Compound & Space group & Case & Functional & Result \\
\hline
TbPtAl & Pnma & - & DFT (r2SCAN) & mean Bader charge (Tb) 1.57 e; mean Bader charge (Pt) -3.06 e; mean Bader charge (Al) 1.49 e \\
Ge$_3$TeSe$_2$ & Cmc2$_1$ & - & r²SCAN+rVV10 & electron mass within layers 0.53 m_e; electron density of states mass 0.57 m_e; effective density of conduction states at 300 K 1.1e+19 per cm³; distance to the next conduction band 0.33 eV; hole mass 0.62 m_e; hole mass within layers 0.70 m_e \\
La$_6$Ru$_2$Au & C2/m & - & DFT (r2SCAN) & electrons per atom (filled shells, Au 5d) 9.6; band centre from the Fermi level (filled shells, Au 5d) -4.75 eV \\
Sr$_2$CaCu$_3$O$_6$ & P4/mmm & - & r²SCAN+U & volume 14 Å³ per atom \\
Sc$_2$IrPt$_3$Ge$_4$ & P$\bar{4}$m2 & - & DFT (r2SCAN) & colour CIELAB (L*) 77; colour CIELAB (a*) -2; colour CIELAB (b*) 5; colour CIELAB (C*) 5 \\
Cs$_2$Mg(SeO$_3$)$_2$ & R$\bar{3}$m & - & DFT (r2SCAN) & electron density of states mass 10 m_e; effective density of conduction states at 300 K 8.2e+20 per cm³; distance to the next conduction band 0.21 eV; hole mass 8.5 m_e; hole density of states mass 24 m_e; effective density of valence states at 300 K 3e+21 per cm³ \\
Fr$_2$C$_2$O$_4$·H$_2$O & C2/c & - & DFT (r2SCAN) & field gradient Vzz (Fr) -14.1 ×10²¹ V/m²; field gradient's asymmetry (Fr) 0.61; field gradient Vzz (H) 3.52 ×10²¹ V/m²; field gradient's asymmetry (H) 0.11; quadrupole coupling size (H) 0.243 MHz; highest NQR line (H) 0.189 MHz \\
Ta$_{13}$Sn$_3$ & Amm2 & 119Sn Mössbauer spectrum & DFT (r2SCAN) & mean isomer shift against CaSnO3 or SnO2 1.48 mm/s \\
FeZn & Pmma & - & DFT (r2SCAN) & unscreened plasma energy of free electrons 3.85 eV; least unscreened plasma energy over polarisations 3.30 eV; lowest plasmon 14.06 eV; sunlight absorbed by an opaque piece 42 %; daylight through a 10 nm film 20 %; width of hyperbolic range 0.00 eV \\
CrPd$_3$Cu$_2$ & Cmmm & - & DFT (r2SCAN) & resistivity times mean free path along worst axis 21.5 ×10⁻¹⁶ Ω m² \\
RaTa2V2O11 & R-3m & - & DFT (r2SCAN) & energy above hull 0.0 meV/atom; cohesive energy 6.60 eV/atom; density 5.57 g/cm³; formation energy with spin-orbit coupling -2.976 eV/atom \\
Ba$_3$Zn$_2$In$_2$Ge$_4$ & P$\bar{3}$m1 & - & hybrid DFT (HSE06) & calculated band gap with spin-orbit coupling 0.00 eV \\
W$_3$Cr & Fm$\bar{3}$m & - & DFT (r2SCAN) & magnetisation 0.046 T; spin polarisation at Fermi level -23 % \\
RbUBr4 & C2/c & - & r²SCAN+U & electron mass (along c) 0.079 m_e \\
Mg$_2$Cu$_6$P$_5$ & I4/mmm & - & DFT (r2SCAN) & mean interband ε2 from 800 to 2500 nm 7.5 \\
Ca$_4$IrSn & C2/c & 193Ir Mössbauer spectrum & DFT (r2SCAN) & isomer shift against Ir metal (Ir) 1.58 mm/s \\
SrCu$_2$Zn$_2$ & C2/c & - & DFT (r2SCAN) & states at the Fermi level 0.42 per eV per atom \\
La$_2$Ag$_4$InSn$_3$ & P$\bar{4}$m2 & - & DFT (r2SCAN) & volume 24 Å³ per atom \\
La3Ag6In5 & Immm & - & DFT (r2SCAN) & unscreened plasma energy of free electrons 3.34 eV; least unscreened plasma energy over polarisations 3.08 eV; lowest plasmon 10.96 eV; plasmonic quality −ε1/ε2 at 633 nm 0.13; sunlight absorbed by an opaque piece 41 %; daylight through a 10 nm film 27 % \\
C$_{24}$H$_{16}$Cl$_4$Cu$_2$FeN$_8$ & P$\bar{1}$ & - & r²SCAN+rVV10 & mean Bader basin volume (Cu) 14.7 Å³; mean Bader basin volume (Fe) 7.6 Å³; mean Bader basin volume (C) 10.8 Å³; mean Bader basin volume (N) 14.6 Å³; mean Bader basin volume (H) 5.8 Å³; mean Bader basin volume (Cl) 28.6 Å³ \\
Ni$_2$PtF$_8$ & C2/m & - & r²SCAN+U & formation energy -1.9 eV per atom \\
LiSnS2 & R-3m & - & DFT (r2SCAN) & colour CIELAB (L*) 59; colour CIELAB (a*) -5; colour CIELAB (b*) -5; colour CIELAB (C*) 7 \\
La$_4$Rh$_{12}$B$_3$As & Im$\bar{3}$m & - & DFT (r2SCAN) & permittivity at 633 nm (ε1) 5.1; permittivity at 633 nm (ε2) 25 \\
Ti$_4$Mn$_3$Ga & P4/mmm & - & DFT (r2SCAN) & plasma frequency 3.20 eV; rms Fermi velocity 3.42 ×10⁵ m/s; resistivity times mean free path 17.8 ×10⁻¹⁶ Ω m²; lowest plasma frequency 2.19 eV; highest plasma frequency 3.60 eV; resistivity times mean free path along best axis 13.7 ×10⁻¹⁶ Ω m² \\